[r²SCAN] AgAl3As2Se2 (#115), (001) slab: ionization potential (IP) = 5.5 eV
[r2SCAN+rVV10] AgCuIn2Sn2S8 (#20), (100) slab: ionization potential (IP) = 5.9 eV
[r²SCAN] tristrontium aluminate (#15), (100) slab: ionization potential (IP) = 4.8 eV
[r²SCAN] LiAlTiO4 (#74), (110) slab: ionization potential (IP) = 6.5 eV
[r2SCAN+rVV10] Zr3Pd3Sb4 (#220), (110) slab: ionization potential (IP) = 4.7 eV
[r²SCAN] calcium tantalum oxynitride (#26), (010) slab: ionization potential (IP) = 5.4 eV
[r²SCAN] beta-strontium carbodiimide (#166), (01-12) slab: ionization potential (IP) = 4.5 eV
[r2SCAN+rVV10] kieserite (MgSO4·H2O), (111) slab: ionization potential (IP) = 7.2 eV